DFT results

r2SCAN run on VTi₂Ca₃N₆ in P-3m1 finished: formation energy from the elements = -1.47 eV per atom